Calculated properties

clean (001)-oriented C54 TiSi2 surface, surface Si atom (bonded to 2 Si and 3 Ti, and to O and C of the adsorbate; level with the adsorbate-free surface's top heavy atom; one of 2 alike) beside intact adsorbed Mo(CO)6, θ = 0.64 nm⁻² by r2SCAN+rVV10 (remark: the thin slab distorts; the surface is metastable, as it has a lower form; at best metastable, as a reacted form is lower) -> minimum Si–Si bond length 2.46 Å, length of the longest silicon–silicon bond 2.55 Å, length of the shortest silicon–titanium bond 2.61 Å, longest Si–Ti bond 2.69 Å, Si–O(ads) bond length 1.77 Å, Si–C(ads) bond length 2.07 Å
H-terminated Si(100)-(2×1) (one H per dimer atom), surface Si atom (bonded to 3 Si, and to Ni of the adsorbate; 1.3 Å below the adsorbate-free surface's top heavy atom; one of 2 alike) beside the adsorbed product of the step Si-H* + NiCp2 → Si-Ni(C5H5)* + CpH, θ = 0.85 nm⁻² by r2SCAN+rVV10 (remark: the product may have lower forms) -> minimum Si–Si bond length 2.30 Å, length of the longest silicon–silicon bond 2.35 Å, Si–Ni(ads) bond length 2.25 Å